Simulation summary

The reaction APTES → SiC9H23NO3* (in which the surface's N-Si bond parts; APTES = (3-aminopropyl)triethoxysilane) on a-Si₃N₄ surface bearing 4.3 NH₂ groups and 4.3 NH groups per nm² (1.16 nm² cell, gas at 10 Pa) was studied in transition-state theory on r²SCAN+rVV10 (remark: this method missed its lab check on sticking probabilities; crowded by its periodic images; its edge-sharing tetrahedra may be unusually reactive; one patch of a glass that a learned potential made; other bonds change too; the product can fall back, so it assumes a further step that takes 1 s; the slab has a lower form; with estimated vibrations), where its log10 of the net rate per site in s⁻¹ at 150 °C, ignoring competing reactions equals -5.0, its log10 of the net rate per site in s⁻¹ at 250 °C, ignoring competing reactions equals -4.4, its log10 of the net rate per site in s⁻¹ at 350 °C, ignoring competing reactions equals -4.1 and its log10 of the net rate per site in s⁻¹ at 450 °C, ignoring competing reactions equals -4.7.
The reaction O-H* + Hf(OtBu)4 → O-Hf(OtBu)3* + tBuOH (Hf(OtBu)4 = tetrakis(tert-butoxo)hafnium) at a full inhibitor layer of (dimethylamino)trimethylsilane (bound by SiMe3(NMe2) + H* → SiC3H9* + C2H7N; 2.5 per nm²) on amorphous HfO₂ film surface with an areal OH density of 6.7/nm² (1.19 nm² cell, gas at 10 Pa) was studied in transition-state theory on HSE06-D3(BJ)//r²SCAN+rVV10 (remark: not checked against measurements; a surface atom is drawn up, over an unknown barrier; crowded by its periodic images; from a constrained structure, not a true saddle; one patch of a glass that a learned potential made; the top may be a constrained point on the way into the layer; with estimated vibrations), where its log10 of the net rate per site in s⁻¹ at 150 °C, ignoring competing reactions equals -13.4, its log10 of the net rate per site in s⁻¹ at 250 °C, ignoring competing reactions equals -12.4 and its log10 of the net rate per site in s⁻¹ at 350 °C, ignoring competing reactions equals -11.7.
Within transition-state theory on rev-vdW-DF2//r²SCAN+rVV10, the reaction BuSH → SH* + C4H9* (BuSH = butanethiol) on Ru(0001) slab carrying a complete H adlayer in the fcc hollows (1.01 nm² cell, gas at 10 Pa) (remark: this method missed its lab check on sticking probabilities; the product can fall back, so it assumes a further step that takes 1 s; with estimated vibrations) is found to have a log10 of the net rate per site in s⁻¹ at 150 °C, ignoring competing reactions of -15.8, a log10 of the net rate per site in s⁻¹ at 250 °C, ignoring competing reactions of -15.4, a log10 of the net rate per site in s⁻¹ at 350 °C, ignoring competing reactions of -15.2 and a log10 of the net rate per site in s⁻¹ at 450 °C, ignoring competing reactions of -14.9.
The reaction RuCp2 → C10H9Ru* + H* (by C-H scission, with the H going to the surface's N; RuCp2 = bis(cyclopentadienyl)ruthenium) at a full inhibitor layer of acetylacetone (enol) (bound by Hacac → C5H7O2* + ½ H2; 3.4 per nm²), less one molecule per cell, on clean TiN(100) (1.78 nm² cell, gas at 10 Pa) was studied in transition-state theory on optB88-vdW//r²SCAN+rVV10 (remark: not checked against measurements; the product can fall back, so it assumes a further step that takes 1 s; with estimated vibrations), where its log10 of the net rate per site in s⁻¹ at 150 °C, ignoring competing reactions equals -27.8, its log10 of the net rate per site in s⁻¹ at 250 °C, ignoring competing reactions equals -24.8 and its log10 of the net rate per site in s⁻¹ at 350 °C, ignoring competing reactions equals -22.8.
Within transition-state theory on optB88-vdW//r²SCAN+rVV10, the reaction Mo(cht)(CO)3 → C10H7MoO3* + H* (by C-H scission; Mo(cht)(CO)3 = tricarbonyl(cycloheptatriene)molybdenum) at a full inhibitor layer of 3-hexyne (bound by hexyne → C6H9* + ½ H2; 3.4 per nm²), less one molecule per cell, on clean tungsten (110) surface (1.48 nm² cell, gas at 10 Pa) (remark: not checked against measurements; from a constrained structure, not a true saddle; no path to this product was searched; other bonds change too; the top may be a constrained point on the way into the layer; with estimated vibrations) is found to have a log10 of the net rate per site in s⁻¹ at 150 °C, ignoring competing reactions of -11.5, a log10 of the net rate per site in s⁻¹ at 250 °C, ignoring competing reactions of -10.3 and a log10 of the net rate per site in s⁻¹ at 350 °C, ignoring competing reactions of -9.4.
Within transition-state theory on HSE06-D3(BJ)//r²SCAN+rVV10, the reaction PCl3 → PCl2* + Cl* (opening one of the surface's Si-Ge bonds) on Cl-terminated Si₀.₅Ge₀.₅(100)-(2×1) (one Cl per dimer atom) (1.22 nm² cell, gas at 10 Pa) (remark: r2SCAN+rVV10 missed its lab check on sticking probabilities; one random arrangement of the alloy; the product can fall back, so it assumes a further step that takes 1 s) is found to have a log10 of the net rate per site in s⁻¹ at 150 °C, ignoring competing reactions of -22.0, a log10 of the net rate per site in s⁻¹ at 250 °C, ignoring competing reactions of -20.0, a log10 of the net rate per site in s⁻¹ at 350 °C, ignoring competing reactions of -18.9 and a log10 of the net rate per site in s⁻¹ at 450 °C, ignoring competing reactions of -18.0.
The reaction O-H* + HfCp(OMe)3 → O-Hf(C5H5)(OMe)2* + MeOH (HfCp(OMe)3 = (cyclopentadienyl)trimethoxohafnium) on amorphous SiO₂ film surface with an areal OH density of 4.1/nm² (1.45 nm² cell, gas at 10 Pa) was studied in transition-state theory on HSE06-D3(BJ)//r²SCAN+rVV10 (remark: r2SCAN+rVV10 missed its lab check on sticking probabilities; one patch of a glass that a learned potential made; the slab has a lower form), where its log10 of the net rate per site in s⁻¹ at 150 °C, ignoring competing reactions equals 4.1, its log10 of the net rate per site in s⁻¹ at 250 °C, ignoring competing reactions equals 4.1, its log10 of the net rate per site in s⁻¹ at 350 °C, ignoring competing reactions equals 3.7 and its log10 of the net rate per site in s⁻¹ at 450 °C, ignoring competing reactions equals 2.6.
Within transition-state theory on r²SCAN+rVV10, the reaction MoCl5 → MoCl4* + Cl* at a full inhibitor layer of acetic acid (bound by AcOH + OH* → C2H3O2* + H2O; 3.8 per nm²) on disordered RuO2 layer on Ru(0001), with 3.8 OH per nm² (a model of ruthenium's native oxide) (1.57 nm² cell, gas at 10 Pa) (remark: not checked against measurements; its electronic state is in doubt; one patch of a glass that a learned potential made; other bonds change too; the product can fall back, so it assumes a further step that takes 1 s; with estimated vibrations) is found to have a log10 of the net rate per site in s⁻¹ at 250 °C, ignoring competing reactions of 4.1, a log10 of the net rate per site in s⁻¹ at 400 °C, ignoring competing reactions of 0.7 and a log10 of the net rate per site in s⁻¹ at 550 °C, ignoring competing reactions of -2.0.
Within transition-state theory on rev-vdW-DF2//r²SCAN+rVV10, the reaction AlEt3 → C6H14Al* + H* (by C-H scission; AlEt3 = triethylaluminium) at a full inhibitor layer of aniline (bound by aniline → C6H6N* + ½ H2; 2.6 per nm²) on clean molybdenum (110) surface (1.54 nm² cell, gas at 10 Pa) (remark: not checked against measurements; assumes that the H is carried off; other bonds change too; with estimated vibrations) is found to have a log10 of the net rate per site in s⁻¹ at 150 °C, ignoring competing reactions of -15.1, a log10 of the net rate per site in s⁻¹ at 250 °C, ignoring competing reactions of -12.8 and a log10 of the net rate per site in s⁻¹ at 350 °C, ignoring competing reactions of -11.1.
The reaction O-H* + Ru(EtCp)2 → O-Ru(EtCp)* + EtCpH (Ru(EtCp)2 = bis(ethylcyclopentadienyl)ruthenium) at a full inhibitor layer of acetic acid (bound by AcOH + OH* → C2H3O2* + H2O; 5.4 per nm²) on amorphous Al₂O₃ film surface with an areal OH density of 7.2/nm² (1.11 nm² cell, gas at 10 Pa) was studied in transition-state theory on rev-vdW-DF2//r²SCAN+rVV10 (remark: not checked against measurements; crowded by its periodic images; from a constrained structure, not a true saddle; one patch of a glass that a learned potential made; the final products' energy is unknown; the reference layer relaxed to a lower form; the slab has a lower form; with estimated vibrations), where its log10 of the net rate per site in s⁻¹ at 150 °C, ignoring competing reactions equals -68.1, its log10 of the net rate per site in s⁻¹ at 250 °C, ignoring competing reactions equals -55.6 and its log10 of the net rate per site in s⁻¹ at 350 °C, ignoring competing reactions equals -47.0.
The reaction O-H* + Hf(NMe2)4 → O-Hf(NMe2)3* + HNMe2 (Hf(NMe2)4 = tetrakis(dimethylamido)hafnium) at a full inhibitor layer of aniline (bound by aniline + OH* → C6H6N* + H2O; 4.3 per nm²), less one molecule per cell, on amorphous InGaZnO₄ film surface with an areal OH density of 6.9/nm² (1.16 nm² cell, gas at 10 Pa) was studied in transition-state theory on optB88-vdW//r²SCAN+rVV10 (remark: not checked against measurements; one patch of a glass that a learned potential made; the slab has a lower form; with estimated vibrations), where its log10 of the net rate per site in s⁻¹ at 150 °C, ignoring competing reactions equals -3.5, its log10 of the net rate per site in s⁻¹ at 250 °C, ignoring competing reactions equals -4.0 and its log10 of the net rate per site in s⁻¹ at 350 °C, ignoring competing reactions equals -4.4.